First-principles data

skutterudite As$_{12}$LaRu$_4$, point defect Pt$_\text{Ru}$, 1 in every 8 substituted
functional: N12
DOS near E$_F$ (about ±0.4 eV): 0.204 states/eV per atom

CrIn2Se2S2 (Imma)
functional: BEEF-vdW
magnetic moment: 0.5 μB per atom

Au$_7$Cu$_2$ (P$\bar{6}$2m, hexagonal)
functional: EAM (force field)
cell volume per atom: 15 Å3/atom

indium gallium aluminum nitride (In$_{6}$GaAlN$_{8}$) (Cm, #8), neutral V$_{In}$ defect (site 2 of 6), 32-atom cell
functional: HSE06
computed largest spacing between adjacent energy levels near the Fermi level: 0.861 eV
computed energy gap between occupied and unoccupied states: 0.861 eV
total spin magnetic moment of the cell: 3 μ_B
maximum spin magnetic moment on a single atom: 0.723 μ_B

Mg2Y3 (P4/mmm), neutral Mg vacancy (site 1 of 2), 40-atom cell, Y-rich
functional: HSE06
remark: doubtful: it includes the strain energy of another functional's geometry
E$_{form}$: 1.5 eV

In$_2$Sn$_7$ (P$\bar{3}$1m, trigonal)
functional: r2SCAN
ΔE$_f$: 0.2 eV/atom

AsInTeZn (R3m, rhombohedral), (11$\bar{2}$0) face, 10.7 Å thick film
functional: r²SCAN+rVV10
E$_{surf}$: 0.6 J m⁻²

Nb3Ir (Pm-3n), Si substituting for Ir, 25% Si
functional: SCAN
DOS near E$_F$ (about ±0.4 eV): 0.783 states/eV per atom

ClN$_3$Pb (P2$_1$/m, monoclinic)
functional: mBEEF
computed largest spacing between adjacent energy levels near the Fermi level: 3.336 eV
computed energy gap between occupied and unoccupied states: 3.336 eV

Bi$_2$O$_7$Si$_2$ (C2/m, monoclinic)
functional: HSE06
computed electronic band gap: 3.5 eV

Co$_4$Ni$_4$Pt (I4/mmm, tetragonal)
functional: BEEF-vdW
DOS near E$_F$ (about ±0.4 eV): 1.073 states/eV per atom
spin polarization P close to the Fermi level: -63.00 %
maximum spin magnetic moment on a single atom: 1.715 μ_B

Bi$_4$Co$_3$NiZr$_4$ (P$\bar{4}$3m, cubic)
functional: PBEsol
speed of sound (longitudinal, polycrystalline): 4.617 km/s
polycrystalline transverse sound velocity: 2.536 km/s
Debye temperature from elastic wave velocities: 313.3 K

SiTe (C2, monoclinic)
functional: r²SCAN+D3(BJ)
computed electronic band gap: 0.6 eV
experiment: SiTe (amorphous): optical gap 1.24 eV (mobility edge to mobility edge transition, pump-probe reflectivity)

Co$_3$Ru$_5$ (P3m1, trigonal)
functional: PBEsol
lattice constant a: 2.641 Å
lattice parameter c: 16.32 Å
ρ: 11.49 g cm⁻³
mean nearest-neighbour distance: 2.521 Å
shortest interatomic distance: 2.423 Å

AsBiSe$_3$ (R3m, rhombohedral), atomically thin sheet, number of layers: 3
functional: HSE06
ionisation energy: 5.8 eV

HgZn3S3Te (P3m1)
functional: r²SCAN+SOC
remark: doubtful: it includes the strain energy of another functional's geometry
ΔE$_f$: -0.6 eV/atom

F$_4$KMn (P2$_1$/c, monoclinic)
functional: r²SCAN+rVV10
maximum spin magnetic moment on a single atom: 3.411 μ_B
experiment: ordered moment 3.06 μB (for Mn, low temperature, neutron diffraction)

Ca$_2$PtSrY (P2/m, monoclinic), point defect K$_\text{Sr}$, 1 in every 6 substituted
functional: HSE06
DOS near E$_F$ (about ±0.4 eV): 0.643 states/eV per atom

Cl$_6$NbRb (R$\bar{3}$, rhombohedral)
functional: LDA
cell volume per atom: 24 Å3/atom

AlB$_4$GaGe$_2$Hf$_8$ (Imm2, orthorhombic)
functional: PBEsol
remark: doubtful: the cells may differ in a second way, such as a distortion that only some of them made, so their differences needn't come from the stated change
DOS near E$_F$ (about ±0.4 eV): 0.580 states/eV per atom
Hf$_4$GaGeB$_2$–Hf$_4$AlGeB$_2$ mixing energy (P$\bar{6}$m2 endmembers as reference): 0.494 meV/atom

Ni$_2$Si$_3$ (P6$_3$/mmc, hexagonal), point defect Pt$_\text{Ni}$, 1 in every 12 substituted
functional: r²SCAN+rVV10
substitutional energy: -0.2 eV

HfZn$_3$Zr$_2$ (P4/mmm, tetragonal), (110) face, 11.6 Å thick film
functional: PBEsol
E$_{surf}$: 1.9 J m⁻²

delafossite CoO$_2$Pd (R$\bar{3}$m, rhombohedral), point defect Ru$_\text{Pd}$, 1 in every 7 substituted
functional: PBEsol
DOS near E$_F$ (about ±0.4 eV): 0.483 states/eV per atom
spin polarization P close to the Fermi level: -9.23 %
total spin magnetic moment of the cell: 0.865 μ_B

ZrNi2Ge3 (I4/mmm)
functional: r2SCAN
lattice constant a: 3.919 Å
lattice parameter c: 23.88 Å
ρ: 7.725 g cm⁻³
mean nearest-neighbour distance: 2.399 Å
shortest interatomic distance: 2.267 Å

Pt4PdNi5 (P4/mmm)
functional: MACE-MPA-0 (machine-learned potential)
ΔE$_f$: -0.1 eV/atom

Ba$_2$S$_6$Th (P4$_2$/nmc, tetragonal), (100) face, 5.5 Å thick film
functional: PBEsol
electron affinity: 2.9 eV

As$_4$La$_2$MnPt$_3$ (P$\bar{4}$m2, tetragonal)
functional: PBEsol+DMFT
remark: not the ground state
largest long-lived d-shell local moment in the paramagnetic state: 3.547 μ_B
largest instantaneous d-electron local moment: 3.686 μ_B

AgAlS2 (P3m1), Sb substituting for Al, 1 in 9
functional: HSE06
remark: doubtful: it includes the strain energy of another functional's geometry
substitutional energy: 3.1 eV

CGe$_5$Si$_2$ (Pm, monoclinic), neutral point defect V$_\text{C}$, relative to the pure elements, supercell of 32 atoms
functional: r2SCAN
E$_{form}$: -0.4 eV

Co$_2$O$_7$P$_2$ (P2$_1$/c, monoclinic), neutral point defect V$_\text{O}$ (site 4 of 4), 44 atoms/cell
functional: PBEsol
remark: not the ground state
computed energy gap between occupied and unoccupied states: 0.128 eV

Co$_2$Fe (C2/m, monoclinic), (001) face, 15.8 Å thick film
functional: HISS
remark: doubtful: it includes the strain energy of another functional's geometry
E$_{surf}$: 2.6 J m⁻²

Ca$_2$Rh$_2$Zn (C2/c, monoclinic)
functional: PBEsol
remark: without LO-TO splitting
highest-frequency Γ mode without LO–TO splitting: 245 cm⁻¹